Computed values

hybrid DFT (HSE06) run on zircon (ZrSiO4), point defect Si_i finished: (4+/2+) level relative to the valence band maximum = 4.15 eV, (4+/2+) level's depth below the conduction band minimum = 2.29 eV, (2+/0) level relative to the valence band maximum = 4.72 eV, (2+/0) level's depth below the conduction band minimum = 1.72 eV, (0/2-) level relative to the valence band maximum = 5.35 eV, (0/2-) level's depth below the conduction band minimum = 1.09 eV
RPA+ on HSE06's orbitals run on BN, Hf migration by the interstitial mechanism, zinc-blende, charge +4 (remark: r2SCAN's value in the smaller cell, where this and the later corrections are taken, differs from the larger cell's by 0.25 eV; this method missed its lab check) finished: activation energy for 3D migration = 4.26 eV
DFT (r2SCAN) run on ZnO (zinc oxide), (11-20)-oriented surface, ZnO-terminated, with ZnO beneath finished: surface energy γ = 1.17 J/m2
DFT (r2SCAN) run on chromium germanium carbide MAX phase, (10-11)-oriented surface, Cr-terminated, with C beneath finished: WF = 4.41 eV